Calculations on SnSi₅ (tin silicide) (I4̄m2) with BEEF-vdW yield a hole effective mass mh* harmonically averaged over directions of 0.191 m₀, a G_VRH of 53.05 GPa, an isotropic Young's modulus in the Voigt–Reuss–Hill (VRH) scheme of 129.2 GPa, a c11 of 155.2 GPa and a c12 of 24.35 GPa.
With GGA-PBEsol, we obtain for CaMgSe₂ (calcium magnesium selenide) (P4/mmm) a hole effective mass mh* harmonically averaged over directions of 0.313 m₀, a G_VRH of 37.17 GPa, an isotropic Young's modulus in the Voigt–Reuss–Hill (VRH) scheme of 91.63 GPa, a c11 of 105.3 GPa and a c12 of 40.94 GPa.